Calculated properties

| Crystal | Space group | Theory | Result |
|---|---|---|---|
| SrCu2O2 | I41/amd, no. 141 | r2SCAN+rVV10 with independent particles and HSE06's gap, at 589 nm | refractive-index anisotropy Δn at 589 nm (when below the direct energy gap) 0.087; index of refraction at λ = 589 nm (if hν is below the direct bandgap) 2.37 |
| Ni5ZrO4(BO3)2 | Pmc21 | derived from displacements and Berry phases for the dielectric response (r2SCAN+U) | average frequency of the IR-active modes 205 cm-1 |
| TlTaTeO6 | P312 | r2SCAN | formation energy -1.80 eV per atom |
| Cd3MnTe4 | Pmm2 | r2SCAN+rVV10 | mean free path above which phonons carry half of the heat at 300 K (Boltzmann transport, r²SCAN) 120.5 nm; τ_4ph⁻¹/τ_tot⁻¹ for heat-carrying modes (r2SCAN-BTE, T = 300 K) 33.4 % |